Formula, Case, Method, Remark, "Ru 3d5/2 binding energy (referenced to the Fermi level, calibrated to one measured line) [eV]", Ru 3d5/2 chemical shift referenced to the substrate's own Ru 3d5/2 line [eV]
pristine Ru(0001), "surface Ru atom (bonded to 9 Ru, and to N and C of the adsorbate; 0.1 Å above the adsorbate-free surface's top heavy atom) beside intact adsorbed imidazole, areal coverage of 0.99 per square nanometer", RPBE ΔSCF on r2SCAN+rVV10 geometries, "its lab check passed, but had no case like this", 279.82, -0.18